Computed values

compound	symmetry	functional	remark	ΔHf [eV atom⁻¹]
Al2GaInS6	No. 146	PBE	-	-0.7
In2BN3	P63mc	PET-OMat-S (machine-learned potential)	-	0.2
Ta4O5S5	P-1	LAK	doubtful: it includes the strain energy of another functional's geometry	-1.8
SnSi5C6	No. 156	PBEsol	-	0.0